[PBE0-D3(BJ)//ωB97X-D3(BJ)] intermediate of the gas-phase ligand exchange Pt(CH3)2(cod) + AlH3 → PtH(CH3)(cod) + AlH2(CH3), singlet, with both the old and the new bonds; cod: 1,5-cyclooctadiene (remark: not checked against measurements): relative enthalpy ΔH at 298 K (isolated reactants taken as zero) = -93.5 kJ mol⁻¹
[PBE0-D3(BJ)//ωB97X-D3(BJ)] gas-phase Si(O)H(OH) fragmenting into SiO(OH) and atomic hydrogen (remark: not checked against measurements): BDE(0 K) = 3.57 eV